Simulation summary

Formula  Symmetry  Case  Functional  Remark  Result  experimental value
Sc2MnRh3  Cmmm  (010) surface, 13.1 Å film  hybrid DFT (HSE06)  -  work function Φ 3.9 eV  -
Ba2RhAuN  P4/mmm  -  DFT (r2SCAN)  -  bulk modulus B0 65 GPa  -
Ag3In4Sn  P3m1  -  DFT (r2SCAN)  doubtful  DOS near EF (about ±0.4 eV) 0.355 states/eV per atom  -
SrPb3S4  Cmmm  Sb substituting for S (next to 5 Pb and 1 Sr), 1 in 16  DFT (PBEsol)  -  substitution energy 2.5 eV  -
beta-TeI  -  2D form, 1 layer thick  HSE06+D3(BJ)  -  ionization energy 6.4 eV  -
ordered SnS1.2Se0.8  P-3m1  neutral vacant Se site (site 2 of 2), 45-atom supercell, elemental reference states  rVV10  -  formation enthalpy 0.9 eV  -
Mg4Au2In(10-11) slab  R-3m  4.0-Å-thick slab  DFT (r2SCAN)  -  work function Φ 3.2 eV  -
Nb2Co3Sn(10-10) slab  P6_3/mmc  4.3-Å-thick slab  PBEsol+SOC  -  DOS near EF (about ±0.2 eV) 1.631 states/eV per atom; largest atomic spin magnetic moment 1.001 μ_B; maximum magnitude of the site-projected orbital moment 0.081 μ_B  -
cobalt yellow (K3CoN6O12)  -  neutral vacant K site (site 2 of 2), 44-atom supercell, elemental reference states  hybrid DFT (HSE06)  doubtful: it includes the strain energy of another functional's geometry  formation enthalpy 5.7 eV  -
AlB2-type CrB2(11-20) slab  -  4.4-Å-thick slab  DFT-LDA  -  DOS near EF (about ±0.2 eV) 0.604 states/eV per atom; spin polarization near EF 10.31 %; largest atomic spin magnetic moment 0.267 μ_B  -
half-Heusler TiIrAs(110) slab  F-43m  10.4-Å-thick slab  hybrid DFT (HSE06)  doubtful: it includes the strain energy of another functional's geometry  specific surface energy 2.0 J m-2  -
Zr3Ni4Si2  P31m  neutral Ni-on-Zr antisite, 27-atom cell  DFT (PBEsol)  -  DOS near EF (about ±0.4 eV) 0.767 states/eV per atom  -
SrTaF7(010) slab  P2_1/m  7.2-Å-thick slab  DFT (PBEsol)  -  ionization energy 9.3 eV  -
YAgSe2(11-20) slab  P-3m1  12.1-Å-thick slab  r2SCAN+D3(BJ)-ATM  -  E_vac − E_CBM 3.6 eV  -
Ga2AlB2As5(010) slab  Cm  5.6-Å-thick slab  DFT-LDA  -  E_vac − E_CBM 5.2 eV  -
δ′-NbN  -  -  DFT (r2SCAN)  -  lattice parameter along the a axis 2.970 Å; lattice parameter c 5.581 Å  a = 2.97, c = 5.55 Å (δ')
WS2O  Cmme  -  DFT-LDA  doubtful: it includes the strain energy of another functional's geometry  formation energy from the elements -0.9 eV/atom  -
ordered Ga0.4Al0.6As0.2Sb0.8  P1  -  AM05  -  calculated maximum bandgap in the neighbourhood of the Fermi energy 0.427 eV; calculated energy gap between occupied and unoccupied states 0.427 eV  -
Pb3Sn2S2Se3(11-20) slab  R3m  8.4-Å-thick slab  DFT (PBEsol)  doubtful: the cells may differ in a second way, such as a distortion that only some of them made, so their differences needn't come from the stated change  specific surface energy 0.3 J m-2  -
L12 Fe3Ga  -  -  DFT (PBEsol)  -  DOS near EF (about ±0.4 eV) 0.685 states/eV per atom; spin polarization near EF -13.03 %; largest atomic spin magnetic moment 2.342 μ_B  Fe3Ga (Fm-3m): ordered moment = 1.5 μB (for Fe, 298 K, site A)
InCuHfSe3  Cmcm  substitutional Zn on the In site, substitution level 1/6  DFT (r2SCAN)  -  calculated maximum bandgap in the neighbourhood of the Fermi energy 0.319 eV; calculated energy gap between occupied and unoccupied states 0.000 eV  -
Li3TaO4  C2/m  neutral vacant Ta site, 48-atom supercell  DFT (r2SCAN)  -  total magnetization of the cell 5 μ_B; largest atomic spin magnetic moment 0.991 μ_B  -
HfAgGe2(100) slab  P4/nmm  3.8-Å-thick slab  hybrid DFT (HSE06)  -  calculated energy band gap 0.0 eV  -
TeAsCl  P3m1  -  r2SCAN+D3(BJ)  -  lattice parameter along the a axis 3.892 Å; lattice parameter c 6.114 Å; mass density 4.928 g cm⁻³; mean NN distance 2.764 Å; average spacing between adjacent layers 6.114 Å  -